Acetylacetone (enol) adsorbed on a-SiO<sub>2</sub> with a surface OH coverage of 4.1 per nm² (cell footprint 1.45 nm²) was studied in optB88-vdW//r2SCAN+rVV10 (remark: not checked against measurements; one patch of a glass that a learned potential made; the slab has a lower form), where its molecular adsorption energy (negative if bound) equals -1.32 eV.